Calculated properties

Within PBEsol+DMFT, a (001) thin film of MnSi2 (thickness ~15 Å, Ge replacing the outermost Si atoms) is found to have a largest screened d-shell local moment in the paramagnetic phase of 0.745 μ_B, a largest instantaneous d-shell magnetic moment of 1.943 μ_B and a quasiparticle mass enhancement 1/Z of 2.099.